Simulation summary

r2SCAN run on SrCaAg2As2 (P-3m1), at 300 K finished: κL,a = 1.8 W m-1 K-1, κL,b = 1.8 W m-1 K-1, lattice thermal conductivity along the c axis = 1.1 W m-1 K-1
r2SCAN run on YAgHfS4 (Imma), at 600 K finished: κL = 1.0 W m-1 K-1, lattice thermal conductivity κl in the absence of isotopic disorder = 1.0 W m-1 K-1, polycrystalline lattice thermal conductivity (100 nm grain size) = 0.84 W m-1 K-1, lattice thermal diffusivity = 0.60 mm²/s, ρc_v = 1.73 MJ/(m³ K), anharmonic phonon linewidth as a percentage of phonon frequency (weighted by heat capacity) = 6.5
r2SCAN run on AgCu(SeO4)2 (P-1), at 300 K finished: κL,a = 3.0 W m-1 K-1, κL,b = 2.6 W m-1 K-1, lattice thermal conductivity along the c axis = 2.4 W m-1 K-1
r2SCAN run on Gd2Si2O7 (P21/c), at 600 K finished: κL,a = 2.2 W m-1 K-1, κL,b = 2.2 W m-1 K-1, lattice thermal conductivity along the c axis = 2.4 W m-1 K-1
r²SCAN+rVV10 run on MnInGaS4 (R3m), at 300 K (remark: metallic, and in good metals electrons carry most of the heat; the lattice part leaves out scattering by electrons, so may be too high) finished: κL = 4.7 W m-1 K-1, lattice thermal conductivity κl in the absence of isotopic disorder = 4.7 W m-1 K-1, polycrystalline lattice thermal conductivity (100 nm grain size) = 3.1 W m-1 K-1, lattice thermal diffusivity = 2.7 mm²/s, ρc_v = 1.75 MJ/(m³ K), anharmonic phonon linewidth as a percentage of phonon frequency (weighted by heat capacity) = 2.3
r2SCAN run on NaLi2LaP2 (P-3m1), at 300 K finished: κL,a = 3.4 W m-1 K-1, κL,b = 3.4 W m-1 K-1, lattice thermal conductivity along the c axis = 1.8 W m-1 K-1
r2SCAN run on Lu6WO12 (R-3), at 300 K finished: κL = 4.0 W m-1 K-1, lattice thermal conductivity κl in the absence of isotopic disorder = 4.0 W m-1 K-1, polycrystalline lattice thermal conductivity (100 nm grain size) = 2.7 W m-1 K-1, lattice thermal diffusivity = 1.6 mm²/s, ρc_v = 2.56 MJ/(m³ K), anharmonic phonon linewidth as a percentage of phonon frequency (weighted by heat capacity) = 2.5
r2SCAN run on TlCoPaS3 (Cmcm), at 300 K (remark: metallic, and in good metals electrons carry most of the heat; the lattice part leaves out scattering by electrons, so may be too high) finished: κL,a = 1.0 W m-1 K-1, κL,b = 0.29 W m-1 K-1, lattice thermal conductivity along the c axis = 1.4 W m-1 K-1